First-principles data

Pt2TeSCl4 (space group P1) was studied in GLLB-SC, where its theoretical energy band gap equals 2.52 eV.

Within hybrid DFT (HSE06), TiCuGe(010) surface (space group Pnma) (7.6 Å thick) is found to have a theoretical energy band gap of 0.00 eV.